Computed values

With r2SCAN+rVV10, we obtain for the reaction O-[C3H9Si]* + AlH3(NMe3) → O-AlH2(NMe3)* + [C3H9Si]H (AlH3(NMe3) = trihydrido(trimethylamine)aluminium) at a full inhibitor layer of (dimethylamino)trimethylsilane (bound by SiMe3(NMe2) + H* → SiC3H9* + C2H7N; 0.7 per nm²) on model SiOCH: methylated a-SiO$_2$, 2.8 Si-CH$_3$ nm⁻², 1.4 OH nm⁻² (1.45 nm² supercell) (remark: an unconfirmed saddle; one patch of a glass that a learned potential made; the slab may have a lower form) a Bader charge of the reacting O atom at the transition state of -1.71 e, a Bader charge of the reacting Si atom at the transition state of 2.97 e, a Bader charge of the reacting Al atom at the transition state of 2.40 e and a Bader charge of the reacting H atom at the transition state of -0.78 e.

With r2SCAN+rVV10, we obtain for the reaction O-H* + Hf(NMe2)4 → O-Hf(NMe2)3* + HNMe2 (Hf(NMe2)4 = tetrakis(dimethylamido)hafnium) at a full inhibitor layer of dichlorodimethylsilane (bound by SiMe2Cl2 + H* → SiC2H6Cl* + HCl; 3.3 per nm²) on a-HfO$_2$ slab with 6.7 surface OH per nm² (1.19 nm² supercell) (remark: one patch of a glass that a learned potential made) a Bader charge of the reacting O atom at the transition state of -1.25 e, a Bader charge of the reacting H atom at the transition state of 0.57 e, a Bader charge of the reacting Hf atom at the transition state of 2.42 e and a Bader charge of the reacting N atom at the transition state of -1.24 e.